Simulation summary

r²SCAN+rVV10 with HSE06 band edges run on P21/c Ba3As14(010) on P42/mmc PtS(101) finished: valence-band offset (Ba3As14 minus PtS) = 0.10 eV, conduction-band offset (Ba3As14 minus PtS) = 0.29 eV
r²SCAN+rVV10 with HSE06 band edges run on KHoS2(10-14) deposited on ZnTe(110) (remark: 4f levels left out) finished: valence-band offset (KHoS2 minus ZnTe) = -1.20 eV, conduction-band offset (KHoS2 minus ZnTe) = -0.05 eV
r²SCAN+rVV10 with HSE06 band edges run on AgAlS2(101) deposited on orthorhombic perovskite BaTiO3(010) finished: valence-band offset (AgAlS2 minus BaTiO3) = 2.55 eV, conduction-band offset (AgAlS2 minus BaTiO3) = 2.23 eV
HSE06 run on MgGeP2(101) deposited on AgAlSe2(101), lattice match 4 (remark: this method missed its lab check) finished: valence-band offset (MgGeP2 minus AgAlSe2) = -0.06 eV, conduction-band offset (MgGeP2 minus AgAlSe2) = -0.29 eV